Calculated properties

According to r²SCAN, interstitial Al in gallium antimonide (q = +1) has an Al-Ga bond length (4 nearest Ga atoms) of 2.79 Å, an Al–Ga stretching force constant for the 4 nearest Ga neighbors of 2.2 eV/Å², an Al-Sb bond length (6 nearest Sb atoms) of 3.10 Å and an Al–Sb stretching force constant for the 6 nearest Sb neighbors of 1.1 eV/Å².